Crystal, Symmetry, System, Functional, Remark, "d_min(Ag–O), q = -2 [angstrom]", "d_min(Ag–O), q = -3 [angstrom]"
cubic La2O3, "Ia-3, no. 206", silver interstitial (Ag(i)), DD-RSH-CAM, this charge state isn't settled, 2.79, 2.82